Simulation summary

InZnF3 (Pm-3m) / vdW-DF-cx / average electron effective mass: 0.46 m₀